First-principles data

compound	symmetry	case	functional	result
Bi2ZnO4	C2/m	electrons	r²SCAN + spin-orbit coupling	Seebeck coefficient at 600 K (doping 1e+18 per cm³) -581 μV/K; Seebeck coefficient at 600 K (doping 1e+19 per cm³) -383 μV/K; Seebeck coefficient at 600 K (doping 1e+20 per cm³) -193 μV/K; Seebeck coefficient at 600 K (doping 1e+21 per cm³) -54 μV/K
Y3Ag3SnS8	#166	hole-type charge carriers	HSE06 + spin-orbit coupling	Seebeck coefficient at 600 K (doping 1e+18 per cm³) 665 μV/K; Seebeck coefficient at 600 K (doping 1e+19 per cm³) 467 μV/K; Seebeck coefficient at 600 K (doping 1e+20 per cm³) 270 μV/K; Seebeck coefficient at 600 K (doping 1e+21 per cm³) 85 μV/K
CsZn2(BO3)Cl2	#155	conduction electrons	HSE06 + spin-orbit coupling	Seebeck coefficient at 600 K (doping 1e+18 per cm³) -488 μV/K; Seebeck coefficient at 600 K (doping 1e+19 per cm³) -293 μV/K; Seebeck coefficient at 600 K (doping 1e+20 per cm³) -120 μV/K
MgB7 (magnesium heptaboride)	#74	hole-type charge carriers	HSE06 + spin-orbit coupling	Seebeck coefficient at 600 K (doping 1e+18 per cm³) 706 μV/K; Seebeck coefficient at 600 K (doping 1e+19 per cm³) 508 μV/K; Seebeck coefficient at 600 K (doping 1e+20 per cm³) 311 μV/K; Seebeck coefficient at 600 K (doping 1e+21 per cm³) 124 μV/K